Calculated properties

| Crystal | Symmetry | System | Method | Remark | Result |
|---|---|---|---|---|---|
| BBa3O6V | P21 | - | r²SCAN+U | - | volume 16.9 Å³/atom |
| AlBO4Sr | P212121 | compare: mixture | DFT-PBE | - | volume in PBE 11.75 Å³ per atom; formation energy in PBE -2.845 eV per atom |
| Ni2OsTa4W | P4mm | - | DFT-PBE | - | density 16.20 g/cm³; cohesive energy 7.61 eV/atom; states at Fermi level 0.55 per eV per atom |
| Pt3Ru | Pm-3m | - | DFT-r2SCAN | - | largest atomic moment 1.83 μB; magnetisation 0.00 T; size of the spin polarisation at Fermi level 0.0 %; lead of parallel spins over the best other order -139 meV per magnetic atom |
| Cu5Li2S5 | P3m1 | - | DFT-PBEsol | - | magnetic moment 0.00 μB/atom |
| Ra2CuAlS4 | Fddd | - | DFT-HSE06 | - | magnetic moment 0.00 μB/atom |
| HgTa2S4 | R-3m | - | r²SCAN+rVV10 | - | volume 20.6 Å³/atom |
| HgAu2S2 | P21 | - | r²SCAN+rVV10 | - | density 9.78 g/cm³; energy above competing phases 16 meV/atom; cohesive energy 3.03 eV/atom |
| CrF6InRb2 | Fm-3m | - | r²SCAN+U | - | density 4.19 g/cm³ |
| BIrO3 | R-3c | - | r²SCAN+U | - | density 9.05 g/cm³; energy above competing phases 102 meV/atom |
| AgO7Si2Sr2 | P-421m | - | DFT-r2SCAN | - | density 4.20 g/cm³; cohesive energy 5.62 eV/atom |
| AcRbS2 | P63/mmc | - | DFT-HSE06 | - | calculated least direct gap 3.92 eV; calculated band gap with spin-orbit coupling 3.73 eV; density 4.74 g/cm³; energy above competing phases -138 meV/atom |
| AuF4Na | P42/m | - | DFT-r2SCAN | - | formation energy -1.81 eV/atom |
| Nb7Ga | Im-3m | - | DFT-PBE | - | volume 17.8 Å³/atom |
| F2FeK2O4S | P-1 | - | r²SCAN+U | the magnetic order is undecided | largest atomic moment 3.43 μB; magnetisation 0.29 T; lead of parallel spins over the best other order 0.0 meV per magnetic atom |
| IrK2MgO6 | Fm-3m | - | DFT-PBE | - | density 5.07 g/cm³; energy above competing phases 23 meV/atom; cohesive energy 4.26 eV/atom; states at Fermi level 0.56 per eV per atom |